Calculations on VSi$_5$C$_6$ in P$\bar{4}$m2 with r²SCAN yield a N(E) within ~0.4 eV of E$_F$ of 0.191 states/eV per atom.
With revTPSS, we obtain for beta-pyrochlore CsOs$_2$O$_6$ ((001) plane strained biaxially by +3%) a N(E) within ~0.4 eV of E$_F$ of 0.655 states/eV per atom.
With revPBE, we obtain for Ti$_3$NiSi$_8$ in Cmmm (constrained to the Co$_3$NiSi$_8$ lattice) a N(E) within ~0.4 eV of E$_F$ of 0.492 states/eV per atom.
Calculations on HfZrTi2Si8 in Cm with r²SCAN yield a N(E) within ~0.4 eV of E$_F$ of 0.250 states/eV per atom.
Calculations on In2Ga3AuBi6 in P3m1 (on the lattice of In2Ga3AuSb6) with PBE+D3(BJ) yield a N(E) within ~0.4 eV of E$_F$ of 0.263 states/eV per atom.
With PBE, we obtain for AuCu$_3$O$_8$ in Amm2 a N(E) within ~0.4 eV of E$_F$ of 0.508 states/eV per atom.
With WC, we obtain for WReS$_2$Se$_2$ in P3m1 a N(E) within ~0.4 eV of E$_F$ of 0.447 states/eV per atom, an electron spin polarization in an energy window around E$_F$ of 6.72 % and a maximum local spin moment of 0.281 μB.
Calculations on Cu$_2$CoSe$_3$ in P$\bar{6}$m2 with PBE yield a N(E) within ~0.4 eV of E$_F$ of 0.593 states/eV per atom, an electron spin polarization in an energy window around E$_F$ of -31.87 % and a maximum local spin moment of 1.659 μB.
With vdW-DF-cx, we obtain for Hf5Zr2N7 in C2/m (at 9 GPa) a N(E) within ~0.4 eV of E$_F$ of 0.286 states/eV per atom.
Calculations on TiWS2Se2 in P3m1 with PBE+D3(BJ) yield a N(E) within ~0.4 eV of E$_F$ of 0.269 states/eV per atom.
With r²SCAN+D3(BJ), we obtain for W$_3$NbS$_7$Se in P3m1 ((0001) plane strained biaxially by +1%) (remark: doubtful) a N(E) within ~0.4 eV of E$_F$ of 0.186 states/eV per atom.
Calculations on Ga$_4$Al$_4$N$_7$As in Pm (-0.8% strain applied along the [100] axis) with PBE yield a N(E) within ~0.4 eV of E$_F$ of 0.052 states/eV per atom, a strain energy of 0.615 meV/atom and a uniaxial stress (tension positive) of -1.806 GPa.
Calculations on hexagonal CuSe (under 9 GPa pressure) with SCAN yield a N(E) within ~0.4 eV of E$_F$ of 0.282 states/eV per atom.
Calculations on Y$_2$Ru$_2$GeSi in Pmn2$_1$ (+1.5% strain applied along the [100] axis) with PBE yield a N(E) within ~0.4 eV of E$_F$ of 0.657 states/eV per atom, a strain energy of 1.064 meV/atom and a uniaxial stress (tension positive) of 1.400 GPa.
Calculations on Nb$_3$MoO$_8$ in Cmmm with SCAN (remark: doubtful: the cells may be in different spin or electronic states, so their differences needn't come from the stated change) yield a N(E) within ~0.4 eV of E$_F$ of 0.255 states/eV per atom, an electron spin polarization in an energy window around E$_F$ of -44.24 % and a maximum local spin moment of 2.055 μB.
With PBE, we obtain for HfZr$_2$NbO$_8$ in Pmm2 (+0.8% strain applied along the [001] axis) (remark: doubtful) a N(E) within ~0.4 eV of E$_F$ of 0.261 states/eV per atom.
With PBEsol, we obtain for Fe2CoNi9 in Cmmm a N(E) within ~0.4 eV of E$_F$ of 1.087 states/eV per atom, an electron spin polarization in an energy window around E$_F$ of -67.21 % and a maximum local spin moment of 2.805 μB.
Calculations on Cu$_3$Ni$_3$P$_4$Cl$_4$ in Imm2 with PBE yield a N(E) within ~0.4 eV of E$_F$ of 0.595 states/eV per atom.
Calculations on HfMoSi in Pnma (sheared by +1.12% between the [100] and [010] axes) with PBEsol yield a N(E) within ~0.4 eV of E$_F$ of 0.438 states/eV per atom, a strain energy of 0.913 meV/atom and a τ$_{shear}$ of 1.622 GPa.
With PBEsol, we obtain for CdCu2O3 in P3m1 (+1.6% biaxial strain in the (0001) plane, other dimensions held) a N(E) within ~0.4 eV of E$_F$ of 0.792 states/eV per atom, an electron spin polarization in an energy window around E$_F$ of -12.48 %, a maximum local spin moment of 0.268 μB, a strain energy of 4.833 meV/atom and an average of the two in-plane principal stresses (tension taken as positive) of 4.043 GPa.
With PBE, we obtain for Na$_4$Co$_4$PAs$_3$ in Pmm2 a N(E) within ~0.4 eV of E$_F$ of 0.684 states/eV per atom.
With PBEsol, we obtain for monoclinic RuPtCu₂Al₈ in C2, no. 5 a N(E) within ~0.4 eV of E$_F$ of 0.451 states/eV per atom.
With LDA, we obtain for ThCr2Si2-type BaCo$_2$As$_2$ (ferromagnetic (001) sheets with alternating magnetization) a N(E) within ~0.4 eV of E$_F$ of 0.850 states/eV per atom and a maximum local spin moment of 0.393 μB.
With PBEsol, we obtain for V$_5$B$_2$Si T2 phase ((100) plane strained biaxially by +1.6%) a N(E) within ~0.4 eV of E$_F$ of 0.482 states/eV per atom, a strain energy of 9.090 meV/atom and an average of the two in-plane principal stresses (tension taken as positive) of 8.094 GPa.